DFT results

crystal  space group  case  theory  result
Co2HfSi2  I4/mmm, No. 139  In_Hf, 1 in 5  r2SCAN  density of states within about 0.4 eV of the Fermi level 0.496 states/eV per atom
CoPt7  Fm-3m, No. 225  Ir_Co, 1 in 4  HSE06  density of states within about 0.4 eV of the Fermi level 0.571 states/eV per atom; spin polarisation near the Fermi level -33.48 %; largest spin moment on one atom 2.525 μB
Ru4Zn2SnGe  P4/mmm, No. 123  neutral Zn_Ge, 32-atom cell  r2SCAN+SOC  density of states within about 0.4 eV of the Fermi level 0.941 states/eV per atom
Mg5Pt4Zn4  P-1, No. 2  -  r2SCAN  density of states within about 0.4 eV of the Fermi level 0.281 states/eV per atom
θ-Al2Cu  I4/mcm, No. 140  Zr_Al, 3.12% Zr  PBEsol  density of states within about 0.4 eV of the Fermi level 0.295 states/eV per atom
YRhAl5  P4/mmm, No. 123  neutral Al_Y, 56-atom cell  r2SCAN  density of states within about 0.4 eV of the Fermi level 0.275 states/eV per atom
Ti3Mo2Si3  Amm2, No. 38  -  WC  density of states within about 0.4 eV of the Fermi level 0.761 states/eV per atom
NbPd14Ag  P4/mmm  Pt substituting for Pd (site 1 of 5), 1 in 28  LDA  density of states within about 0.4 eV of the Fermi level 1.138 states/eV per atom